Computed values

| crystal | symmetry | theory | shear modulus μ [GPa] | modulus of elasticity [GPa] | Poisson's ratio σ | density ρ [g/cm3] | B [GPa] | elastic anisotropy index Aᵁ |
|---|---|---|---|---|---|---|---|---|
| Mn2VGa | Fm-3m | r2SCAN meta-GGA | 67.1 | 165 | 0.23 | 6.91 | 103 | 2.1 |